Crystal	Space group	Functional	Result
monoclinic IrLaCa₂Sr	No. 12	DFT-r2SCAN	calculated density 4.52 g/cc; atomisation energy per atom 3.72 eV atom⁻¹; electronic density of states at the Fermi level N(EF) 0.75 per eV per atom
monoclinic Ga₄CaO₇	No. 15	r2SCANh	high-frequency dielectric constant 3.03; frequency of the softest optical mode at the Brillouin-zone center 86 1/cm; maximum zone-center phonon frequency with LO-TO splitting 849 1/cm